Crystal	Symmetry	Theory	ΔE to next VB (same spin) [eV]
NaMn5S8	P1	r²SCAN	0.02
CuF₈Fr₂	I4/mmm, tetragonal	r²SCAN	0.49
Tl2CrCl3F	Cmmm	r2SCAN+U+rVV10	0.80
Br₆CrSnTl₂	P1̄, triclinic	r2SCAN+U+rVV10	1.00
O	Fmmm, orthorhombic	r2SCAN+rVV10	0.32
As₂O₆Rh	C2/m, monoclinic	r²SCAN	0.32
Tl2Hg2NiCl8	C2/m	r2SCAN+U+rVV10	0.00
BaCoLa₂S₅	I4/mcm, tetragonal	r²SCAN	0.08